r2SCAN+rVV10 gives Al-doped tetragonal (P42/nmc) Hf₀.₅Zr₀.₅O₂ with Al on 12.5% of cation sites and compensating vacancies on 3.12% of O sites (+2% biaxial strain relative to the polar phase's (001) plane, lowest-energy orientation for this phase, one Hf₁₄Zr₁₄Al₄O₆₂ SQS cell) (remark: this method missed its lab check; the tetragonal cell is distorted, and is tetragonal only on average) a mean static permittivity (at fixed strain) of 26.0, a static permittivity normal to the film (at fixed strain, with its fourfold axis in the film's plane) of 28.0, a lowest principal static permittivity (at fixed strain) of 20.1, a middle principal static permittivity (at fixed strain) of 28.2 and a highest principal static permittivity (at fixed strain) of 29.6. r2SCAN+rVV10 predicts that Mg-W co-doped m-Hf₀.₅Zr₀.₅O₂ (P21/c), 3.12 cat% Mg and 3.12 cat% W (σ = 0, single SQS configuration, Hf₁₅Zr₁₅MgWO₆₄) has a mean Bader charge of Mg of 1.78 e, a mean Bader charge of Hf of 2.72 e, a mean Bader charge of Zr of 2.68 e, a mean Bader charge of W of 3.14 e and a mean Bader charge of O of -1.34 e. r2SCAN-D4/SMD//B3LYP-D4 with 12 explicit outer waters gives the ligand exchange [NbO(OH)₃(H₂O)₂] + C₃H₄O₄ → [NbO(C₃H₂O₄)(OH)(H₂O)₂] + 2 H₂O in water (ligand, in any protonation state: malonate) (remark: not checked against measurements, and ωB97M-V/SMD's mean absolute error on binding constants is 1.8 log units) a log10 of the equilibrium constant at 25 °C of 4.8. ωB97M-V//ωB97X-D3(BJ) predicts that the gas-phase dissociation GeCl2I⁻ → GeClI⁻ + Cl (remark: not checked against measurements) has a dissociation energy at 0 K of 4.23 eV. r2SCAN+rVV10 predicts that a full inhibitor layer of hexamethyldisilazane (bound by SiMe3(NHSiMe3) + H* → SiC3H9* + SiC3H11N) on amorphous SiO₂ with 4.1 OH per 100 Å² of surface (grafting density 2.8 molecules/nm², 1.45 nm² simulation cell) (remark: one patch of a glass that a learned potential made; the slab has a lower form) has a mean length of the Si-O bonds to the surface of 1.67 Å, a mean Bader charge of a molecule's largest adsorbed fragment of 0.87 e and a change in the cell's dipole moment from the uninhibited surface (positive if its positive end points outward) of 0.54 e Å. a collision-limit estimate on ωB97M(2)//PBE0-D3(BJ) predicts that the gas-phase reaction SiH3(NsBu2) → SiH3 + NsBu2 (remark: not checked against measurements) has a log10 of an upper bound on the high-pressure rate constant in s⁻¹ (200 °C) of -21.6, a log10 of an upper bound on the high-pressure rate constant in s⁻¹ (300 °C) of -14.5 and a log10 of an upper bound on the high-pressure rate constant in s⁻¹ (400 °C) of -9.6. r2SCAN gives Cu substituting for Ru at the Σ5 (310)[001] symmetric tilt grain boundary in CsCl-type RuAl (substituting for Ru 0.6 Å from the boundary plane, one solute atom per 0.84 nm²) (remark: not checked against measurements) a segregation energy from a substitutional site in bulk RuAl (negative if bound) of 0.63 eV. rev-vdW-DF2 gives an ordered monolayer of the thiol C10H5F17S (R-SH → RS* + ½ H2, R = 1H,1H,2H,2H-perfluorodecyl) on bare Mo(110) (2.38 molecules per nm², 1 per cell) a number of gauche bonds in the tails of 0 per cell, a mean number of bonds to the surface of 3 per molecule and a mean bond length from the molecule's S to the surface's Mo of 2.46 Å. scalar-relativistic r2SCAN predicts that an isolated pair of neutral Cd and W atoms (lowest electronic state found, relative to the separate atoms) (remark: not checked against measurements; lacks spin-orbit coupling, which matters here) has an interaction energy (1.8 Å apart) of 10.12 eV, an interaction energy (2 Å apart) of 4.160 eV, an interaction energy (2.2 Å apart) of 1.338 eV, an interaction energy (2.4 Å apart) of 0.060 eV and an interaction energy (2.6 Å apart) of -0.450 eV. r2SCAN predicts that Ti migration by the vacancy mechanism in Ti5Si3 [P63/mcm] (self-diffusion) (remark: not checked against measurements; activation energies built on it missed their lab check) has a migration barrier (along [001]) of 2.87 eV and a upper bound on the migration barrier (in all three dimensions) of 3.16 eV. ωB97M-V//PBE0-D3(BJ) predicts that the gas-phase reaction ZnHMe → Zn + CH4 (remark: not checked against measurements) has a reaction enthalpy at 298 K of -34.9 kJ/mol, a Gibbs energy of reaction at 298 K and 1 bar of -63 kJ/mol, a Gibbs energy of reaction at 500 K and 1 bar of -82 kJ/mol and a Gibbs energy of reaction at 700 K and 1 bar of -100 kJ/mol. optB88-vdW//r2SCAN+rVV10 gives the reaction Hf(NMe2)4 → C8H23HfN4* + H* (by C-H scission; Hf(NMe2)4 = tetrakis(dimethylamido)hafnium) at a full inhibitor layer of iodoethane (bound by EtI → C2H4* + I* + ½ H2; 2.5 per nm²), less one molecule per cell, on bare Ru(0001) (1.57 nm² cell) (remark: not checked against measurements; the inhibitors move aside, over an unknown barrier) a transition-state energy (relative to the separated reactants) of -0.57 eV, an activation barrier (from the adsorbed state) of 0.25 eV and a shift of the transition-state energy by the inhibitor (inhibited less uninhibited surface, each at its best site) of 2.16 eV. RPBE on r2SCAN geometries predicts that vacancy-mediated Co diffusion in V₂N [No. 162] (V-site substitutional–vacancy pair, vacancy also on the V site) (remark: not checked against measurements; a lower path may be missing; activation energies built on it missed their lab check) has a migration barrier (within the (001) plane) of 2.56 eV, a upper bound on the migration barrier (in all three dimensions) of 2.72 eV and a top of the highest hop in which the guest moves (above the lowest guest-vacancy pair) of 1.91 eV. HSE06 predicts that a complex of a Be-for-Al substitution and an Al vacancy defect in AlN (total spin moment of 0 μB in the 0 charge state and 1 μB in the -1 charge state) (remark: the spin is unsure; may be a broken-symmetry spin state; such values missed their lab check) has a relaxation energy (charge 0, from the geometry of charge -1) of 0.70 eV, a Huang Rhys factor (charge 0, from the geometry of charge -1) of 11, an effective phonon energy (charge 0, along the 0/-1 configuration coordinate) of 52 meV, a relaxation energy (charge -1, from the geometry of charge 0) of 0.54 eV, a Huang Rhys factor (charge -1, from the geometry of charge 0) of 8.7 and an effective phonon energy (charge -1, along the 0/-1 configuration coordinate) of 48 meV. PBEsol predicts that O at the Mo(110)/TiN(111) coincidence interface with N-terminated TiN (solute coverage 1 atom per 0.98 nm², 14:13 coincidence cell, 0.8° rotation, TiN strained 0.2% and -2.7%) (remark: the same calculation in r2SCAN missed its lab check; an idealized interface, with no sites tried inside the TiN; the fracture surfaces are metastable) has a Rice-Wang change in the work of separation per solute atom (negative if embrittling) (solute on the Mo fracture surface) of -2.50 eV. transition-state theory on HSE06-D3(BJ)//r2SCAN+rVV10 gives the reaction Si3H8(g) + H* → SiH3* + Si2H6(g) (exchange with a surface group; the molecule's Si atom gives one of its own H atoms to the leaving group, and takes the surface's) at a surface Si atom on hydrogen-passivated silicon (111) surface (1.15 nm² simulation cell) (remark: not checked against measurements; a higher saddle may lie on the way) a log10 of the rate of crossing the barrier in s⁻¹ (from the gas at 1 Torr, per free site, 400 °C) of -8.3, a log10 of the rate of crossing the barrier in s⁻¹ (from the gas at 1 Torr, per free site, 600 °C) of -6.0, a log10 of the rate of crossing the barrier in s⁻¹ (from the gas at 1 Torr, per free site, 800 °C) of -4.5, a log10 of the rate of crossing the barrier in s⁻¹ (from the gas at 1 Torr, per free site, 1000 °C) of -3.4, a log10 of the rate constant of crossing the barrier in s⁻¹ (from the adsorbed state, 400 °C) of -0.4 and a log10 of the rate constant of crossing the barrier in s⁻¹ (from the adsorbed state, 600 °C) of 2.6. r2SCAN-D4//ωB97X-D3(BJ) gives the gas-phase dissociative electron attachment e⁻ + Si(iBu)F3 → Si(iBu)F2 + F⁻ (remark: not checked against measurements) a thermochemical threshold energy at 0 K of 3.60 eV. optB88-vdW//rev-vdW-DF2 gives the reaction IrCp(CO)2* → Ir(CO)2* + (Cp)* on Ir(211) (remark: this method puts whole depositions too far uphill; a pose with a barely broken bond is lower) a reaction energy (each species adsorbed separately) of -0.79 eV. ωB97M-V//ωB97X-D3(BJ) predicts that gaseous C6F4 (SMILES Fc1c#cc(F)c(F)c1F) (remark: not checked against measurements) has an adiabatic electron affinity of 2.15 eV. r2SCAN ΔSCF predicts that a vacancy of Zr in HfZrO4 [Pc] (polar orthorhombic phase, Hf and Zr in alternate (001) planes, charge -2, atom: O with 1 O at 1.49 Å, 1 Zr at 2.13 Å and 2 Hf at 2.22 to 2.80 Å, 2.1 Å from the defect) (remark: such values missed their lab check) has a core-level O 1s binding-energy shift (relative to the same site in the perfect crystal) of 1.86 eV, a core-level O 1s binding-energy shift (relative to the mean over O's sites in the perfect crystal) of 1.64 eV, an initial-state part of the O 1s shift (relative to the same site in the perfect crystal) of 1.76 eV and a final-state (screening) part of the O 1s shift (relative to the same site in the perfect crystal) of 0.10 eV. r2SCAN+rVV10 + SOC gives fluorine adatom on a single layer of SnO in vacuum, with no substrate (remark: one charge is never the lowest in HSE06 (negative U); such values missed their lab check) a transition level above valence band (+1/0) of 1.34 eV, a transition level below conduction band (+1/0) of 2.07 eV, a transition level relative to the vacuum level (+1/0) of -4.52 eV, a transition level above valence band (0/-1) of 0.90 eV, a transition level below conduction band (0/-1) of 2.51 eV and a transition level relative to the vacuum level (0/-1) of -4.96 eV. DD-PBE0 on HSE06 geometries predicts that an O vacancy defect in hafnon (HfSiO₄) (charge +1, spin 1/2, about Cs symmetry, nucleus: Hf with 7 O at 2.02 to 2.26 Å, 3.74 Å from the atom with the most spin) (remark: this charge is never the stable one; the isotropic part lacks core polarization) has an isotropic ¹⁷⁷Hf hyperfine coupling a of 18.4 MHz and an axial ¹⁷⁷Hf hyperfine coupling b (A∥ = a + 2b) of 3.59 MHz. ωB97M-V//ωB97X-D3(BJ) predicts that the gas-phase unimolecular decomposition of the Si(SiH₃)Cl₃ cation to Si(SiH₃)Cl₂ + Cl⁺ (remark: not checked against measurements) has a dissociation energy at 0 K of 7.90 eV. r2SCAN on r2SCAN+rVV10 geometries gives a free-standing (001) slab of polar orthorhombic (Pca21) HfO₂ with 6 cation layers (c-axis polarization, 1×2 cell (52 Å²) containing 1 O vacancy and 2 Sc in place of Hf, the dopants in the outermost cation plane on the P− side, with 2 OH⁻ adsorbed on P+ and 2 H⁺ on P−) (remark: the same calculation in r2SCAN+rVV10 missed its lab check) a segregation energy from the film's middle (negative if favorable) of -0.320 eV per Sc. DD-PBE0 on HSE06 geometries predicts that interstitial N in beta-Ga₂O₃ [No. 12] (charge +1, spin 1, about Cs symmetry, nucleus: O with 4 Ga at 1.89 to 2.10 Å, 2.81 Å from the atom with the most spin, mean of 2 alike) has an isotropic ¹⁷O hyperfine coupling a of -5.02 MHz, an axial ¹⁷O hyperfine coupling b (A∥ = a + 2b) of -2.29 MHz, a quadrupole coupling eQVzz/h of ¹⁷O of -2.66 MHz and a net spin on the atom (in its Voronoi cell) of 0.025 electrons. optB88-vdW//rev-vdW-DF2 predicts that the reaction chd* → cyclo[CH2CHCHCHCHCH]* + H* on N/Ti-terminated TiN(100) (chd: 1,3-cyclohexadiene) (remark: not checked against measurements) has a reaction energy (each species adsorbed separately) of 0.15 eV. RPBE gives LiRhGa2 [Fm-3m] (remark: not checked against measurements) a ballistic conductance per area (across the (001) plane) of 0.948 ×10¹⁵ S/m², a ballistic conductance per area (across the (110) plane) of 0.901 ×10¹⁵ S/m², a ballistic conductance per area (across the (111) plane) of 0.931 ×10¹⁵ S/m² and a ballistic conductance per area (mean over all planes) of 0.925 ×10¹⁵ S/m². scalar-relativistic r2SCAN predicts that the isolated neutral Mn–Os diatomic system (lowest of the calculated electronic states) has a highest occupied orbital energy (0.7 Å apart) of -4.67 eV, a highest occupied orbital energy (0.8 Å apart) of -4.40 eV, a highest occupied orbital energy (0.9 Å apart) of -4.36 eV, a highest occupied orbital energy (1 Å apart) of -4.31 eV, a highest occupied orbital energy (1.1 Å apart) of -3.56 eV and a highest occupied orbital energy (1.2 Å apart) of -3.66 eV. LAK on r2SCAN geometries gives an O atom (bonded to 2 In, 1 Ga and 1 Zn; 3.48 Å from the defect) at an O vacancy (charge 0; the missing O was bonded to 2 Ga and 1 Zn; nearest metals Zn at 1.6 Å, Ga at 1.8 Å, Ga at 1.8 Å, Zn at 3.2 Å and In at 3.4 Å) in amorphous InGaZnO4 (cooled at 270 K/ps) (remark: such values missed their lab check; a learned potential made the glass) a quadrupole coupling C_Q of ¹⁷O of -2.28 MHz. r2SCAN gives a Ga atom (bonded to 5 O; 3.63 Å from the defect) at interstitial H (charge -1; as a hydroxyl; nearest metals Zn at 2.5 Å, In at 2.6 Å, Zn at 2.6 Å, Zn at 2.9 Å and Zn at 3.0 Å) in amorphous In-Ga-Zn oxide (In:Ga:Zn = 1:1:2) (remark: not checked against measurements; a learned potential made the glass; it may ionize in a larger cell; metals trap two of the electrons, and in HSE06 such forms are almost never as stable as charge +1; includes a lasting rearrangement of the glass; without the cell's charged background, about 0.2 eV higher per unit of positive charge; with the core hole its sign may differ) an initial-state Ga 1s binding-energy shift (relative to its element's mean in the defect-free film) of -0.34 eV and an initial-state Ga 1s binding-energy shift (relative to the same atom without the defect) of 0.00 eV. rev-vdW-DF2 predicts that vanadium on Zr's site in free-standing monolayer 1T-ZrS2 (remark: a lower bound, as the guest's own compounds aren't counted; not checked against measurements) has a formation energy when neutral (Zr-rich, with V from bcc V) of 2.93 eV and a formation energy when neutral (S-rich, with V from bcc V) of -1.77 eV. r2SCAN gives an O atom (neighbours Zn at 2.04 Å (which has 5 O), In at 2.07 Å (3 O), In at 2.18 Å (6 O), In at 2.27 Å (6 O); 2.77 Å from the defect) at an O vacancy (charge +1; the missing O was bonded to 1 In and 2 Zn; nearest metals In at 1.4 Å, Zn at 2.5 Å, Zn at 2.8 Å, In at 3.0 Å and Zn at 3.2 Å) in amorphous In-Ga-Zn-O (In:Ga:Zn = 2:1:3) (remark: not checked against measurements; a learned potential made the glass; this form is never the stable one in HSE06) an isotropic ¹⁷O hyperfine coupling of -42.6 MHz, a principal ¹⁷O hyperfine value (smallest in size) of -27.1 MHz, a principal ¹⁷O hyperfine value (middle in size) of -27.9 MHz and a principal ¹⁷O hyperfine value (largest in size) of -73.0 MHz.